Computed values

r2SCAN gives VRuIrGa in F-43m a D(EF) with spin-orbit interaction of 0.69 per eV per atom.

r2SCAN gives HfTiMnFe in F-43m a D(EF) with spin-orbit interaction of 0.97 per eV per atom and a cohesive energy including spin-orbit coupling of 4.72 eV atom⁻¹.

r2SCAN predicts that Zr2AgAu in Pmma has a D(EF) with spin-orbit interaction of 0.53 per eV per atom.

r2SCAN gives orthorhombic Y6CuAu5 in Cmmm, #65 a D(EF) with spin-orbit interaction of 0.54 per eV per atom.

r2SCAN gives tetragonal Mg3Pt4Al in P4/mmm, #123 a D(EF) with spin-orbit interaction of 0.27 per eV per atom and a cohesive energy including spin-orbit coupling of 4.60 eV atom⁻¹.

r2SCAN predicts that monoclinic Ca2PtGe2 in C2/m, #12 has a D(EF) with spin-orbit interaction of 0.32 per eV per atom.

r2SCAN+rVV10 predicts that orthorhombic BaCuSnSb in Cmcm, #63 has a D(EF) with spin-orbit interaction of 0.37 per eV per atom.

r2SCAN+rVV10 gives monoclinic Tl6OSe2 in C2/m, #12 a D(EF) with spin-orbit interaction of 0.03 per eV per atom.

r2SCAN predicts that Nb2PtSn in P4/mmm has a D(EF) with spin-orbit interaction of 0.67 per eV per atom.

r2SCAN gives tetragonal SrPdIn2Sn in I4mm, #107 a D(EF) with spin-orbit interaction of 0.36 per eV per atom.

r2SCAN gives monoclinic HfTi2NiPd3As4 in Pm, #6 a D(EF) with spin-orbit interaction of 0.15 per eV per atom.

r2SCAN predicts that monoclinic Au3O4 in P2_1/c, #14 has a D(EF) with spin-orbit interaction of 0.38 per eV per atom.

r2SCAN predicts that WRuB in C2/m has a D(EF) with spin-orbit interaction of 0.49 per eV per atom and a cohesive energy including spin-orbit coupling of 6.87 eV atom⁻¹.

r2SCAN predicts that orthorhombic TiIrCu in Cmcm, #63 has a D(EF) with spin-orbit interaction of 0.68 per eV per atom and a cohesive energy including spin-orbit coupling of 5.51 eV atom⁻¹.

r2SCAN gives cubic UV2Al20 in Fd-3m, #227 a D(EF) with spin-orbit interaction of 0.41 per eV per atom.

r2SCAN gives monoclinic Ag4Au2Sn3 in C2/m, #12 a D(EF) with spin-orbit interaction of 0.29 per eV per atom.

r2SCAN+rVV10 predicts that monoclinic La6BiAs2Te3 in C2/m, #12 has a D(EF) with spin-orbit interaction of 0.41 per eV per atom.

r2SCAN+rVV10 gives MgBi2 in C2/m a D(EF) with spin-orbit interaction of 0.36 per eV per atom.

r2SCAN+rVV10 gives tetragonal CaHfSb in P4/nmm, #129 a D(EF) with spin-orbit interaction of 0.29 per eV per atom.

r2SCAN predicts that Sr2Au4SnSi3 in P-4m2 has a D(EF) with spin-orbit interaction of 0.35 per eV per atom.

r2SCAN predicts that hexagonal Zr4AuC2S in P-6m2, #187 has a D(EF) with spin-orbit interaction of 0.58 per eV per atom.

r2SCAN gives hexagonal Zr3NiPtAuAl3 in P-6, #174 a D(EF) with spin-orbit interaction of 0.39 per eV per atom.

r2SCAN predicts that orthorhombic Zr3TaSi2 in Fmm2, #42 has a D(EF) with spin-orbit interaction of 0.40 per eV per atom and a cohesive energy including spin-orbit coupling of 6.36 eV atom⁻¹.

r2SCAN predicts that tetragonal Mg3NiAu4 in P4/mmm, #123 has a D(EF) with spin-orbit interaction of 0.40 per eV per atom.